Calculated properties

ferroelectric orthorhombic hafnium dioxide, In substituting for Hf, charge 0, spin 1/2, about C1 symmetry, nucleus: Hf with 7 O at 2.04 to 2.22 Å, 2.04 Å from the atom with the most spin by DD-PBE0 on HSE06 geometries (remark: a lower, rearranged state exists; the electron may be partly the host's own) → Voronoi atomic spin population ρ -0.018 electrons
diamond cubic elemental silicon in Fd3̄m, No. 227, substitutional Bi impurity complexed with a substitutional Zn impurity, charge 0, spin 1/2, about Cs symmetry, nucleus: Si with 3 Si at 2.33 to 2.34 Å and 1 Zn at 2.44 Å, with the most spin by HSE06 hybrid DFT (remark: probably depends on the cell's size) → Voronoi atomic spin population ρ 0.243 electrons, s-projected spin magnetization within the atom's PAW sphere 0.010 electrons, p contribution to the site's PAW-sphere spin magnetisation 0.102 electrons, atomic d spin population ρ_d (PAW sphere) 0.002 electrons
4H-SiC in P63mc, interstitial Pt, 4H polytype, charge +1, spin 1/2, about C1 symmetry, nucleus: Si with 4 C at 1.85 to 1.93 Å and 1 Pt at 2.53 Å, 1.87 Å from the atom with the most spin by DD-PBE0 on HSE06 geometries → Voronoi atomic spin population ρ 0.012 electrons